First-principles data

A Zn atom (bonded to 4 O; 3.54 Å from the defect) at interstitial H (charge +1; as a hydroxyl; nearest metals Zn at 2.6 Å, Ga at 2.6 Å, Zn at 2.7 Å, In at 2.8 Å and In at 3.2 Å) in melt-quenched amorphous InGaZnO4 (quench rate 3 K/ps) was studied in LAK on r²SCAN geometries (remark: such values missed their lab check; a learned potential made the glass; includes a lasting rearrangement of the glass), where its QCC C_Q for Zn-67 equals -13.1 MHz.